Simulation summary

| Formula | Symmetry | System | Method | Density of states within about 0.2 eV of the Fermi level [states/eV per atom] |
|---|---|---|---|---|
| (010) Sc2TiRu3Si3 surface | Amm2, no. 38 | 17.4 Å film | vdW-DF3-opt2 | 0.548 |